Chevrel phase TbMo6Se8, Mo 3d core level, reference: molybdenum, in space group 229 by r2SCAN meta-GGA → binding energy E_B (E_F = 0) 227.36 eV, shift in binding energy -0.54 eV, initial-state contribution to the binding energy shift -0.49 eV, screening contribution to the core-level shift -0.06 eV
orthorhombic Ti3B4 (space group Immm, #71), B 1s core level, reference: ZrB2, in space group 191 by r2SCAN meta-GGA → binding energy E_B (E_F = 0) 186.73 eV, shift in binding energy -1.17 eV, initial-state contribution to the binding energy shift -1.05 eV, screening contribution to the core-level shift -0.12 eV
delta-NiIn (space group Pm-3m, #221), In 3d core level, reference: indium, in space group 139 by r2SCAN meta-GGA → binding energy E_B (E_F = 0) 443.88 eV, shift in binding energy -0.02 eV, initial-state contribution to the binding energy shift -0.10 eV, screening contribution to the core-level shift 0.08 eV
Mn5Si3-type Nb5Si3, Nb 3d core level, reference: niobium, in space group 229 by r2SCAN meta-GGA → binding energy E_B (E_F = 0) 202.96 eV, shift in binding energy 0.66 eV, initial-state contribution to the binding energy shift 0.67 eV, screening contribution to the core-level shift 0.00 eV
orthorhombic Zr2AsPS2 (space group Imm2, #44), As 3d core level, reference: arsenic, in space group 166 by r2SCAN meta-GGA → binding energy E_B (E_F = 0) 40.16 eV, shift in binding energy -1.54 eV, initial-state contribution to the binding energy shift -1.50 eV, screening contribution to the core-level shift -0.04 eV
cubic Cr3IrN (space group Pm-3m, #221), Cr 2p core level, reference: chromium, in space group 229 by r2SCAN meta-GGA → binding energy E_B (E_F = 0) 573.49 eV, shift in binding energy -0.77 eV, initial-state contribution to the binding energy shift -0.55 eV, screening contribution to the core-level shift -0.21 eV
rhombohedral C (space group R-3m, #166), C 1s core level, reference: graphite, in space group 194 by r2SCAN meta-GGA → binding energy E_B (E_F = 0) 284.15 eV, shift in binding energy -0.25 eV, initial-state contribution to the binding energy shift -0.01 eV, screening contribution to the core-level shift -0.24 eV
CrB-type VB, B 1s core level by HSE06 hybrid DFT → binding energy E_B (E_F = 0) 187.35 eV
LaIr4B4 (space group P42/n), Ir 4f core level, reference: iridium, in space group 225 by r2SCAN meta-GGA → binding energy E_B (E_F = 0) 60.78 eV, shift in binding energy -0.02 eV, initial-state contribution to the binding energy shift -0.29 eV, screening contribution to the core-level shift 0.27 eV
monoclinic K2Ni2Se5 (space group C2/c, #15), Ni 2p core level, reference: NiAl, in space group 221 by r2SCAN meta-GGA → binding energy E_B (E_F = 0) 852.59 eV, shift in binding energy -0.21 eV, initial-state contribution to the binding energy shift 0.21 eV, screening contribution to the core-level shift -0.42 eV
tetragonal Zr5Ge4 (space group P4_12_12, #92), Ge 3d core level, reference: germanium, in space group 227 by r2SCAN meta-GGA → binding energy E_B (E_F = 0) 28.29 eV, shift in binding energy -1.07 eV, initial-state contribution to the binding energy shift -0.82 eV, screening contribution to the core-level shift -0.25 eV
tetragonal TaAs (space group I4_1md, #109), Ta 4f7/2 core level by HSE06 hybrid DFT (remark: The crystal has few states at the Fermi level, so the lifted electron may raise that level in the supercell, and the energy with it. In r2SCAN such crystals' lines lay up to 0.8 eV above those with the electron taken out) → binding energy E_B (E_F = 0) 23.02 eV